Computed values

crystal  case  method  remark  result
monoclinic HfO2(001) hydroxylated to 7.6 bridged OH groups/nm²  surface O atom (bonded to 2 Hf; accepting an H bond from N; 0.8 Å below the adsorbate-free surface's top heavy atom) beside reacted Hf(NMe2)4 (turned into C8H25HfN4 (with H from the slab, on Hf and O)), at a coverage of 0.95/nm²  HSE06 ΔSCF on r2SCAN+rVV10 geometries  its lab check passed, but had no case like this; other products may be lower  core-level O 1s binding energy (from the vacuum level of the adsorbate-free surface, calibrated to one measured line) 534.38 eV; core-level O 1s binding-energy shift (relative to the substrate's own line) -0.93 eV
OH-covered β-Ga2O3(010) (terminal hydroxyl density 5.8 nm⁻², bridging hydroxyl density 5.8 nm⁻²)  surface O atom (bonded to H and 2 Ga, and to Hf of the adsorbate; donating an H bond to O; 1.8 Å below the adsorbate-free surface's top heavy atom) beside the adsorbed product of the step O-H* + Hf(NMe2)4 → O-Hf(NMe2)3* + HNMe2, at a coverage of 0.73/nm²  PBEsol ΔSCF on r2SCAN+rVV10 geometries  its lab check passed, but had no case like this; the product may have lower forms  core-level O 1s binding energy (from the vacuum level of the adsorbate-free surface, calibrated to one measured line) 537.20 eV; core-level O 1s binding-energy shift (relative to the substrate's own line) 1.43 eV
amorphous Al2O3 with 7.2 OH groups/nm²  O atom (bonded to H and C, and to Al of the surface) of intact adsorbed EtOH, at a coverage of 0.90/nm²  r2SCAN ΔSCF on r2SCAN+rVV10 geometries  one small patch, and a learned potential made the glass; the surface is metastable, as it has a lower form  core-level O 1s binding energy (from the vacuum level of the adsorbate-free surface, calibrated to one measured line) 539.71 eV; core-level O 1s binding-energy shift (relative to the substrate's own line) 3.68 eV; initial-state part of the O 1s shift (relative to the substrate's own line) 2.75 eV; final-state (screening) part of the O 1s shift (relative to the substrate's own line) 0.93 eV
(0001) face of ruthenium with 25% of its hcp hollows filled by oxygen in a 2×2 superstructure  O atom (bonded to H and C; donating 2 H bonds to O) of intact adsorbed acetylacetone (enol), at a coverage of 0.99/nm²  RPBE ΔSCF on r2SCAN+rVV10 geometries  its lab check passed, but had no case like this  core-level O 1s binding energy (from the Fermi level, calibrated to one measured line) 533.09 eV